First-principles data

Fe₈NbZr₃ (R3m, No. 160) by r²SCAN => root-mean-square Fermi velocity 2.99 10⁵ m/s, excess of the majority spin's squared plasma frequency over the minority's 0.5 eV²
cubic perovskite potassium bismuthate (Pm3̄m, No. 221) by r²SCAN => root-mean-square Fermi velocity 2.74 10⁵ m/s